Simulation summary

| formula | symmetry | case | functional | remark | result |
|---|---|---|---|---|---|
| RuCoBiO6 | P312 | calculated at 600 K | r²SCAN+U | metallic, and in good metals electrons carry most of the heat; the lattice part leaves out scattering by electrons, so may be too high | lattice thermal conductivity (a) 2.8 W/(m K); lattice thermal conductivity (b) 2.8 W/(m K); lattice thermal conductivity (c) 2.1 W/(m K) |
| ScLaS3 | Pnma | calculated at 600 K | r2SCAN meta-GGA | - | lattice thermal conductivity 1.2 W/(m K); isotopically pure lattice thermal conductivity 1.2 W/(m K); lattice thermal conductivity in 100 nm grains 1.1 W/(m K); lattice thermal diffusivity 0.63 mm²/s; isochoric heat capacity 1.87 MJ/(m³ K); heat capacity weighted anharmonic linewidth percent of frequency 4.8 |
| HfFeSbO6 | P4_2nm | calculated at 600 K | r²SCAN+U | - | lattice thermal conductivity 5.6 W/(m K); isotopically pure lattice thermal conductivity 5.6 W/(m K); lattice thermal conductivity in 100 nm grains 4.1 W/(m K); lattice thermal diffusivity 1.7 mm²/s; isochoric heat capacity 3.28 MJ/(m³ K); heat capacity weighted anharmonic linewidth percent of frequency 3.3 |
| ThGeO4 | I41/a | at 600 K | r2SCAN meta-GGA | - | lattice thermal conductivity (a) 4.6 W/(m K); lattice thermal conductivity (b) 4.6 W/(m K); lattice thermal conductivity (c) 3.9 W/(m K) |
| RuGaO4 | P2_1/c | calculated at 300 K | r2SCAN meta-GGA | - | lattice thermal conductivity 17 W/(m K); isotopically pure lattice thermal conductivity 17 W/(m K); lattice thermal conductivity in 100 nm grains 10 W/(m K); lattice thermal diffusivity 5.8 mm²/s; isochoric heat capacity 2.95 MJ/(m³ K); heat capacity weighted anharmonic linewidth percent of frequency 1.6 |
| BaPtF | R-3m | at 600 K | r2SCAN meta-GGA | - | lattice thermal conductivity (a) 3.8 W/(m K); lattice thermal conductivity (b) 3.8 W/(m K); lattice thermal conductivity (c) 1.4 W/(m K) |
| Sc2OSe2 | C2/m | calculated at 300 K | r2SCAN meta-GGA | - | lattice thermal conductivity 7.1 W/(m K); isotopically pure lattice thermal conductivity 7.3 W/(m K); lattice thermal conductivity in 100 nm grains 4.5 W/(m K); lattice thermal diffusivity 3.9 mm²/s; isochoric heat capacity 1.81 MJ/(m³ K); heat capacity weighted anharmonic linewidth percent of frequency 1.5 |
| AgTmSe2 | P2_12_12_1 | calculated at 300 K | r2SCAN meta-GGA | - | lattice thermal conductivity (a) 0.89 W/(m K); lattice thermal conductivity (b) 0.79 W/(m K); lattice thermal conductivity (c) 0.90 W/(m K) |
| CaY3Mn4O12 | Pm | at 300 K | r²SCAN+U | metallic, and in good metals electrons carry most of the heat; the lattice part leaves out scattering by electrons, so may be too high | lattice thermal conductivity 4.8 W/(m K); isotopically pure lattice thermal conductivity 4.8 W/(m K); lattice thermal conductivity in 100 nm grains 3.7 W/(m K); lattice thermal diffusivity 1.6 mm²/s; isochoric heat capacity 3.00 MJ/(m³ K); heat capacity weighted anharmonic linewidth percent of frequency 2.4 |
| SrAl4O7 | Pmn21 | at 300 K | r2SCAN meta-GGA | - | lattice thermal conductivity (a) 1.2 W/(m K); lattice thermal conductivity (b) 2.2 W/(m K); lattice thermal conductivity (c) 2.5 W/(m K) |
| GaCuI3Br | P1 | calculated at 300 K | r²SCAN+rVV10 | - | lattice thermal conductivity (a) 0.70 W/(m K); lattice thermal conductivity (b) 0.62 W/(m K); lattice thermal conductivity (c) 0.99 W/(m K) |
| PtCaF6 | R-3 | calculated at 300 K | r2SCAN meta-GGA | - | lattice thermal conductivity (a) 1.6 W/(m K); lattice thermal conductivity (b) 1.6 W/(m K); lattice thermal conductivity (c) 2.3 W/(m K) |